| Compound | Space group | Case | experiment | Functional | Remark | Result |
|---|---|---|---|---|---|---|
| SrKSb | #194 | cesium-for-potassium substitution (CsK), 1 of 16 replaced | - | rev-vdW-DF2 | - | calculated widest gap near the Fermi level 0.436 eV; calculated gap between filled and empty levels 0.436 eV |
| ordered Ge0.2Si0.8 | #119 | - | Ge0.2Si0.8 (alloy, amorphous): optical gap 1.62 eV (film, hydrogenated (a-Si1-xGex:H), glow discharge) | rev-vdW-DF2 | - | calculated widest gap near the Fermi level 0.511 eV; calculated gap between filled and empty levels 0.511 eV |
| In2S2Se | #15 | - | - | HSE06 | - | calculated widest gap near the Fermi level 0.884 eV; calculated gap between filled and empty levels 0.884 eV |
| rutile SnO2 | - | zirconium-for-tin substitution (ZrSn), 12.5% Zr doping | undoped SnO2 (rutile, P42/mnm): band gap 3.7 eV | PBEsol | - | calculated widest gap near the Fermi level 1.414 eV; calculated gap between filled and empty levels 1.414 eV |
| NiSrTeO6 | #149 | neutral vacancy on the oxygen sublattice (VO), 27 atoms/cell | - | PBEsol | doubtful | calculated widest gap near the Fermi level 0.425 eV |
| MnHgF6 | #148 | - | - | DSH | - | calculated widest gap near the Fermi level 5.983 eV; calculated gap between filled and empty levels 5.983 eV; largest spin moment on one atom 3.101 μB |
| VInO4-V | - | - | - | HSE06 | - | calculated widest gap near the Fermi level 3.039 eV; calculated gap between filled and empty levels 3.039 eV |
| ScIn2Ga3N6 | P3m1 | - | - | HSE06 | - | calculated widest gap near the Fermi level 1.633 eV; calculated gap between filled and empty levels 1.633 eV |
| Al5GaP5As | #156 | neutral phosphorus-on-arsenic antisite (PAs), 48 atoms/cell | - | DSH | - | calculated widest gap near the Fermi level 2.237 eV; calculated gap between filled and empty levels 2.237 eV |
| tetragonal perovskite HfSrO3 | - | bismuth-for-hafnium substitution (BiHf), 1 of 8 replaced | undoped HfSrO3 (cubic perovskite, Pm-3m): band gap 6.1 eV | HSE06 | - | calculated widest gap near the Fermi level 2.423 eV; calculated gap between filled and empty levels 0.000 eV |
| HfS3 | P21/m | Ce substituting for Hf, 1 in 12 | undoped HfS3 (ZrSe3 type, P21/m): optical gap 2.8 eV (optical absorption) | optB88-vdW | - | calculated widest gap near the Fermi level 0.963 eV; calculated gap between filled and empty levels 0.963 eV |
| AlGa3As2Sb2 | #6 | neutral arsenic-on-antimony antisite (AsSb) (next to 4 Ga), 32 atoms/cell | - | GW (G0W0 from r2SCAN) | - | calculated widest gap near the Fermi level 0.557 eV; calculated gap between filled and empty levels 0.557 eV |
| Pt2SnS2Se4 | #12 | chlorine-for-selenium substitution (ClSe) (next to 3 Pt), 1 of 12 replaced | - | HSE06 | - | calculated widest gap near the Fermi level 0.887 eV; calculated gap between filled and empty levels 0.000 eV |
| KRb2As | #194 | neutral vacancy on the arsenic sublattice (VAs), 32 atoms/cell | - | r²SCAN | - | calculated widest gap near the Fermi level 0.393 eV; calculated gap between filled and empty levels 0.000 eV |
| Fr2TaSCl5 | I4mm | Se substituting for Cl (site 1 of 2), 1 in 20 | - | PBEsol | - | calculated widest gap near the Fermi level 1.272 eV; calculated gap between filled and empty levels 0.000 eV |
| Sc3IrO6 | R-3 | neutral Ir vacancy (site 1 of 2), 40-atom cell | - | HSE06 | - | calculated widest gap near the Fermi level 2.274 eV; calculated gap between filled and empty levels 1.344 eV; net spin moment of the cell 1 μB; largest spin moment on one atom 0.749 μB |